| Compound | Space group | System | Method | Remark | Result | experiment |
|---|---|---|---|---|---|---|
| β-RbSiH3 | - | (001) surface plane, thickness t = 13.2 Å | HISS+SOC | - | calculated direct gap Eg,dir 3.237 eV | - |
| Ti4CoCu3 | I4mm | (100) surface plane, thickness t = 4.3 Å | EAM (force field) | - | specific surface energy 1.6 J/m2 | - |
| ordered Sc0.375In0.125Al0.5N | Pm | neutral point defect v_N (site 2 of 8), 48-site supercell, all Δμ = 0 relative to the elemental phases | LDA | doubtful: it includes the strain energy of another functional's geometry | ΔEf 5.0 eV | - |
| CoAl2Si2 | C2/m | (010) surface plane, thickness t = 5.5 Å | HISS | doubtful: it includes the strain energy of another functional's geometry | specific surface energy 1.6 J/m2 | - |
| ScOBr | - | neutral point defect v_O in a sheet, supercell of 24 atoms | HSE12 | doubtful | calculated width of the largest electronic gap close to EF 2.488 eV | - |
| TiAgIn | C2/m | (100) surface plane, thickness t = 21.4 Å | PET-OMat-S (machine-learned potential) | - | specific surface energy 1.1 J/m2 | - |
| La4Fe3CoSn4N4 | I-42m | - | PBEsol+DMFT | - | calculated Eg 0.0 eV | - |
| InVO4-I | - | point defect C_O (site 4 of 5), 1 out of 16 | r2SCAN | - | calculated width of the largest electronic gap close to EF 1.626 eV; calculated energy separation between the highest filled and lowest empty states 1.626 eV | - |
| Y6Bi3TeSe2 | C2/m | (010) surface plane, thickness t = 6.4 Å | r2SCAN+SOC | - | vacuum work function 3.2 eV | - |
| Cu3Pd5Sn3 | Cm | - | LDA | - | density of states within about 0.4 eV of the Fermi energy 0.363 states/eV per atom | - |
| HfTi2O | Cmmm | (100) surface plane, thickness t = 11.4 Å | HSEsol+SOC | - | calculated Eg 0.0 eV | - |
| GdCu4Ga | F-43m | - | PET-OMat-S (machine-learned potential) | - | V/N 15 Å3/atom | - |
| MgZrCo4 | F-43m | point defect In_Mg, 1 out of 4 | r2SCAN+rVV10 | doubtful | net spin magnetisation per cell 21.86 μB | - |
| In2Al3P3Sb2 | R3m | (11-20) surface, 6.2 Å film | PBEsol | - | specific surface energy 0.6 J/m2 | - |
| ErRuAuSn | I-4m2 | - | PBEsol | - | V/N 19 Å3/atom | - |
| MnFe6Ge6 | P6/mmm | (10-11) surface plane, thickness t = 11.3 Å | LDA | doubtful: it includes the strain energy of another functional's geometry | specific surface energy 1.9 J/m2 | - |
| Ti3Ni13 | P-6m2 | point defect Co_Ni (next to 8 Ni and 4 Ti), 1 out of 39 | r2SCAN | doubtful | energy of substitution 0.4 eV | - |
| Mn4N | Pm-3m | - | vdW-DF-cx | doubtful | density of states within about 0.4 eV of the Fermi energy 0.954 states/eV per atom; DOS spin polarization near EF 43.01 %; maximum spin magnetic moment on a single atom 3.040 μB | ordered moment = 3.8 μB (for Mn, 1a site) |
| TaNi9Sb2 | P4/mmm | point defect Nb_Ta, 1 out of 4 | SOGGA | - | density of states within about 0.4 eV of the Fermi energy 0.664 states/eV per atom | - |
| KNa2YBrCl5 | P1 | - | PET-MAD-S 1.6 (machine-learned potential) | - | formation energy per atom -2.3 eV per atom | - |
| ZrTiSe4 | P2/m | Cl substituting for Se (next to 1 Ti and 2 Zr), 1 in 16 | r2SCAN+D3(BJ) | - | energy of substitution -1.0 eV | - |
| Ti3Ag3S8 | R-3m | neutral point defect v_S (next to 2 Ag and 2 Ti), 28-site supercell, all Δμ = 0 relative to the elemental phases | PBEsol | - | ΔEf 1.5 eV | - |
| Cd4MnS5 | I-4 | point defect Se_S (next to 3 Cd and 1 Mn), 1 out of 15 | r2SCAN+rVV10 | - | net spin magnetisation per cell 15 μB; maximum spin magnetic moment on a single atom 4.362 μB | - |
| Pd2AsTe | - | (11-20) film, approximately 8 Å thick | optB88-vdW | - | vacuum work function 4.9 eV | - |
| AuAg4Sn | Amm2 | (110) surface plane, thickness t = 7.7 Å | AM05 | doubtful: it includes the strain energy of another functional's geometry | specific surface energy 0.9 J/m2 | - |
| TiRuCoAl | F-43m | (110) surface plane, thickness t = 6.3 Å | r2SCAN+rVV10 | - | vacuum work function 4.6 eV | - |
| CaAg4Bi | F-43m | - | r2SCAN | - | density of states within about 0.4 eV of the Fermi energy 0.341 states/eV per atom | - |
| laitakarite (Bi4Se3) | R-3m | Fe substituting for Bi (3-fold site), 6.25% Fe | r2SCAN+rVV10 | doubtful: the moment doesn't fit the electron count, so bands are partly filled on this k-mesh | net spin magnetisation per cell 3.445 μB; maximum spin magnetic moment on a single atom 3.409 μB | - |
| LaFAt2 | R3m | sheet, 1 layer | TM | doubtful: it includes the strain energy of another functional's geometry | formation energy per atom -2.5 eV per atom | - |
| YScCu2Te4 | P2/m | - | HSE06 | - | calculated width of the largest electronic gap close to EF 0.822 eV; calculated energy separation between the highest filled and lowest empty states 0.822 eV | - |
| MnPt3O6 | Cmmm | neutral point defect v_Pt (6-fold site), 30-site supercell, all Δμ = 0 relative to the elemental phases | r2SCAN+rVV10 | not the ground state; doubtful: it includes the strain energy of another functional's geometry | ΔEf 2.3 eV | - |
| L10 NiPt | - | point defect Mo_Ni, 1 out of 16 | r2SCAN | - | energy of substitution -0.5 eV | - |